AlN, Ru incorporated on the Al sublattice (Ru_Al), charge +2, spin 1/2, about Cs symmetry, nucleus: Al with 4 N at 1.86 to 1.96 Å, 3.05 Å from the atom with the most spin, mean of 2 alike
functional: DD-PBE0 on HSE06 geometries
remark: the isotropic part lacks core polarization
isotropic component of the aluminum-27 hyperfine interaction: 4.36 MHz
²⁷Al dipolar hyperfine coupling b (A∥ = a_iso + 2b): 1.08 MHz

alpha-Al2O3, Ca–H complex (Ca_Al–H_i), charge -1, spin 1/2, about C1 symmetry, nucleus: Al with 6 O at 1.84 to 1.98 Å and 1 H at 1.91 Å, 1.91 Å from the atom with the most spin
functional: r2SCAN on HSE06 geometries
remark: this charge is never the stable one; the isotropic part lacks core polarization
isotropic component of the aluminum-27 hyperfine interaction: -29.4 MHz
²⁷Al dipolar hyperfine coupling b (A∥ = a_iso + 2b): 3.01 MHz

HfZrO4 (No. 7), Al–Al complex (Al_Zr–Al_Zr), polar orthorhombic phase, Hf and Zr in alternate (001) planes, charge -1, spin 1/2, about C1 symmetry, nucleus: Al with 6 O at 1.87 to 2.04 Å, part of the defect, 1.87 Å from the atom with the most spin
functional: r2SCAN on HSE06 geometries
remark: this charge is never the stable one; the isotropic part lacks core polarization
isotropic component of the aluminum-27 hyperfine interaction: -27.4 MHz
²⁷Al dipolar hyperfine coupling b (A∥ = a_iso + 2b): 1.14 MHz

hafnon (HfSiO4), Al–La complex (Al_Si–La_Hf), charge -1, spin 1/2, about C1 symmetry, nucleus: Al with 4 O at 1.69 to 1.75 Å, part of the defect, 1.75 Å from the atom with the most spin
functional: DD-PBE0 on HSE06 geometries
remark: the isotropic part lacks core polarization
isotropic component of the aluminum-27 hyperfine interaction: -26.7 MHz
²⁷Al dipolar hyperfine coupling b (A∥ = a_iso + 2b): 1.20 MHz

Si2N2O (No. 36), Al–Al complex (Al_Si–Al_Si), charge 0, spin 1, about C1 symmetry, nucleus: Al with 1 O at 1.70 Å and 3 N at 1.81 to 1.87 Å, part of the defect, 1.87 Å from the atom with the most spin
functional: DD-PBE0 on HSE06 geometries
remark: the isotropic part lacks core polarization
isotropic component of the aluminum-27 hyperfine interaction: -11.7 MHz
²⁷Al dipolar hyperfine coupling b (A∥ = a_iso + 2b): -0.24 MHz

diamond (C), Al–Al complex (Al_C–Al_C), charge +1, spin 1/2, about Cs symmetry, nucleus: Al with 9 C at 1.78 to 2.13 Å and 1 Al at 2.19 Å, part of the defect, 3.56 Å from the atom with the most spin
functional: PBEsol on HSE06 geometries
remark: the isotropic part lacks core polarization
isotropic component of the aluminum-27 hyperfine interaction: -3.99 MHz
²⁷Al dipolar hyperfine coupling b (A∥ = a_iso + 2b): 1.88 MHz